Q: What does HSE06 ΔSCF on r2SCAN+rVV10 geometries give for a surface Ga atom (bonded to 3 N, and to O of the adsorbate; level with the adsorbate-free surface's top heavy atom; Ga-N 1.91 to 1.98 Å, Ga-adsorbate O 1.87 Å) beside reacted hexafluoroacetylacetone (enol) (split into C5HF6O2 (on Ga and N) and H (on N)) on clean (10$\bar{1}$0) surface of GaN (coverage 1.01 per nm²) (remark: its lab check passed, but had no case like this; other products may be lower)?
A: The Ga 2p3/2 binding energy shift relative to the substrate peak is 0.80 eV.